Simulation summary

Nb replacing Si in β-Si<sub>3</sub>N<sub>4</sub> (defect charge +1, conc. 1E20 cm-3, temp. 300 K, relaxation-time approx., w/o free-carrier scattering) was studied in HSE06 (partly with r2SCAN force constants) + T-matrix and Boltzmann transport (remark: the same calculation in r2SCAN missed its lab check on dopants that give free carriers; the defect's scattering is probably a little low; may not be converged in the phonon mesh; this method makes the pure crystal's conductivity far too high), where its frequency below which phonons contribute 50% of κ<sub>L</sub> equals 2.8 THz and its Λ<sub>ph</sub> at 50% cumulative κ<sub>ph</sub> equals 210 nm.
Pb replacing Si in beta-SiC (BTE-RTA at 300 K, neutral defect density of 1e20 cm^-3) was studied in PBEsol (partly with r2SCAN force constants) + T-matrix and Boltzmann transport (remark: the same calculation in r2SCAN missed its lab check; from a small supercell, whose images affect the defect strongly), where its frequency below which phonons contribute 50% of κ<sub>L</sub> equals 7.0 THz and its Λ<sub>ph</sub> at 50% cumulative κ<sub>ph</sub> equals 73 nm.
Sb replacing Al in α-Al<sub>2</sub>O<sub>3</sub> [R-3c] (BTE-RTA at 300 K, neutral defect density of 1e20 cm^-3) was studied in r2SCAN + T-matrix and Boltzmann transport (remark: this method missed its lab check; may not be converged in the phonon mesh), where its frequency below which phonons contribute 50% of κ<sub>L</sub> equals 5.0 THz and its Λ<sub>ph</sub> at 50% cumulative κ<sub>ph</sub> equals 36 nm.
Mg replacing In in ZnInGaO<sub>4</sub> [R3m] (ordered cell, defect charge -1, defect density 1e20 cm⁻³, relaxation time approximation at 300 K, scattering by free carriers not included) was studied in r2SCAN + T-matrix and Boltzmann transport (remark: this method missed its lab check on dopants that give free carriers; the defect's scattering is probably a little low; the real, disordered material conducts heat much less well), where its frequency below which phonons contribute 50% of κ<sub>L</sub> equals 1.7 THz and its Λ<sub>ph</sub> at 50% cumulative κ<sub>ph</sub> equals 210 nm.
Within r2SCAN + T-matrix and Boltzmann transport, C replacing O in c-In<sub>2</sub>O<sub>3</sub> (BTE-RTA, T = 300 K, n<sub>def</sub> = 1 × 10^20 cm^-3, charge q = +4, C relaxed into a vacancy–C_i-like complex, phonon–electron scattering omitted) (remark: this method missed its lab check on dopants that give free carriers; the defect's scattering is probably a little low; the change in the bonds probably reaches beyond the atoms calculated; rough, as an atom is too loosely held to be harmonic) is found to have a frequency below which phonons contribute 50% of κ<sub>L</sub> of 1.2 THz and a Λ<sub>ph</sub> at 50% cumulative κ<sub>ph</sub> of 160 nm.
A substitutional Y impurity in diamond-cubic Ge (charge state -1, off-center Y, free-carrier scattering neglected, defect concentration 1×10²⁰ cm⁻³, 300 K, RTA) was studied in PBEsol (partly with r2SCAN force constants) + T-matrix and Boltzmann transport (remark: the same calculation in r2SCAN missed its lab check on dopants that give free carriers; from a small supercell, whose images affect the defect strongly; the host's gap nearly or wholly closes in this functional; rough, as an atom is too loosely held to be harmonic; rough, as it relaxed to another structure than r2SCAN's; that move may be an artifact of one k-point; rough, as its distortion may be an artifact of one k-point), where its frequency below which phonons contribute 50% of κ<sub>L</sub> equals 0.70 THz and its Λ<sub>ph</sub> at 50% cumulative κ<sub>ph</sub> equals 320 nm.
Mg replacing Ga in zinc blende GaAs (defect charge -1, conc. 1E20 cm-3, temp. 300 K, relaxation-time approx., w/o free-carrier scattering) was studied in HSE06 (partly with r2SCAN force constants) + T-matrix and Boltzmann transport (remark: the same calculation in r2SCAN missed its lab check on dopants that give free carriers; the defect's scattering is probably a little low), where its frequency below which phonons contribute 50% of κ<sub>L</sub> equals 1.6 THz and its Λ<sub>ph</sub> at 50% cumulative κ<sub>ph</sub> equals 200 nm.
Within r2SCAN + T-matrix and Boltzmann transport, a substitutional F impurity in c-Si (charge state +1, off-center F, free-carrier scattering neglected, defect concentration 1×10²⁰ cm⁻³, 300 K, RTA) (remark: this method missed its lab check on dopants that give free carriers; rough, as an atom is too loosely held to be harmonic) is found to have a frequency below which phonons contribute 50% of κ<sub>L</sub> of 2.3 THz and a Λ<sub>ph</sub> at 50% cumulative κ<sub>ph</sub> of 67 nm.
Within PBEsol (partly with r2SCAN force constants) + T-matrix and Boltzmann transport, Ga replacing Al in wurtzite AlN [P6<sub>3</sub>mc] (BTE-RTA at 300 K, neutral defect density of 1e20 cm^-3) (remark: the same calculation in r2SCAN missed its lab check) is found to have a frequency below which phonons contribute 50% of κ<sub>L</sub> of 3.6 THz and a Λ<sub>ph</sub> at 50% cumulative κ<sub>ph</sub> of 310 nm.
Mg replacing B in zinc blende BN (RTA at 300 K, q = +1, S = 2/2, n<sub>def</sub> = 1×10²⁰ cm⁻³, without phonon–carrier scattering) was studied in PBEsol (partly with r2SCAN force constants) + T-matrix and Boltzmann transport (remark: the same calculation in r2SCAN missed its lab check on dopants that give free carriers; the defect's scattering is probably a little low; leaves out scattering by the defect's spin or reorientation; rough, as its spin state depends on the k-points), where its frequency below which phonons contribute 50% of κ<sub>L</sub> equals 6.4 THz and its Λ<sub>ph</sub> at 50% cumulative κ<sub>ph</sub> equals 220 nm.
Within PBEsol (partly with r2SCAN force constants) + T-matrix and Boltzmann transport, Cr on Ga's site in wurtzite GaN [P63mc] (charge +1, 2 unpaired electrons, no free-carrier scattering, 1e20 defects/cm³, 300 K, relaxation-time approximation) (remark: the same calculation in r2SCAN missed its lab check on dopants that give free carriers; the defect's scattering is probably a little low; leaves out scattering by the defect's spin or reorientation; the change in the bonds probably reaches beyond the atoms calculated; from a small supercell, whose images affect the defect strongly) is found to have a frequency below which phonons contribute 50% of κ<sub>L</sub> of 2.6 THz and a Λ<sub>ph</sub> at 50% cumulative κ<sub>ph</sub> of 550 nm.
An interstitial H atom in C [Fd-3m] (neutral charge state, 1 unpaired electron, defect concentration 1 × 10²⁰ cm⁻³, T = 300 K, RTA) was studied in r2SCAN + T-matrix and Boltzmann transport (remark: this method missed its lab check; leaves out scattering by the defect's spin or reorientation), where its frequency below which phonons contribute 50% of κ<sub>L</sub> equals 8.5 THz and its Λ<sub>ph</sub> at 50% cumulative κ<sub>ph</sub> equals 870 nm.
Within r2SCAN + T-matrix and Boltzmann transport, Ag replacing Mg in rock salt MgO (defect charge -1, conc. 1E20 cm-3, temp. 300 K, relaxation-time approx., w/o free-carrier scattering) (remark: this method missed its lab check on dopants that give free carriers; the defect's scattering is probably a little low) is found to have a frequency below which phonons contribute 50% of κ<sub>L</sub> of 6.7 THz and a Λ<sub>ph</sub> at 50% cumulative κ<sub>ph</sub> of 25 nm.
A vacancy on O's site in beta-Ga2O3 [C2/m] (fourfold O site, charge +2, no free-carrier scattering, 1e20 defects/cm³, 300 K, relaxation-time approximation) was studied in PBEsol (partly with r2SCAN force constants) + T-matrix and Boltzmann transport (remark: the same calculation in r2SCAN missed its lab check on dopants that give free carriers; the defect's scattering is probably a little low; a lower structure may have been missed; this charge state may not be the stable one), where its frequency below which phonons contribute 50% of κ<sub>L</sub> equals 2.0 THz and its Λ<sub>ph</sub> at 50% cumulative κ<sub>ph</sub> equals 74 nm.
Within PBEsol (partly with r2SCAN force constants) + Boltzmann transport (3- and 4-phonon and isotope scattering), zinc blende InAs (at 300 K within the relaxation time approximation) (remark: the host's gap nearly or wholly closes in this functional) is found to have a frequency below which phonons contribute 10% of κ<sub>L</sub> of 0.38 THz, a frequency below which phonons contribute 50% of κ<sub>L</sub> of 1.1 THz and a frequency below which phonons contribute 90% of κ<sub>L</sub> of 2.2 THz.
Sc replacing Zn in wurtzite ZnO [P6<sub>3</sub>mc] (defect charge +1, conc. 1E20 cm-3, temp. 300 K, relaxation-time approx., w/o free-carrier scattering) was studied in HSE06 (partly with r2SCAN force constants) + T-matrix and Boltzmann transport (remark: the same calculation in r2SCAN missed its lab check on dopants that give free carriers; the defect's scattering is probably a little low), where its frequency below which phonons contribute 50% of κ<sub>L</sub> equals 2.0 THz and its Λ<sub>ph</sub> at 50% cumulative κ<sub>ph</sub> equals 170 nm.
Within PBEsol (partly with r2SCAN force constants) + T-matrix and Boltzmann transport, a vacant O lattice site in wurtzite BeO [P6<sub>3</sub>mc] (BTE-RTA at 300 K, neutral defect density of 1e20 cm^-3) (remark: the same calculation in r2SCAN missed its lab check; a lower structure may have been missed; this charge state may not be the stable one) is found to have a frequency below which phonons contribute 50% of κ<sub>L</sub> of 7.9 THz and a Λ<sub>ph</sub> at 50% cumulative κ<sub>ph</sub> of 72 nm.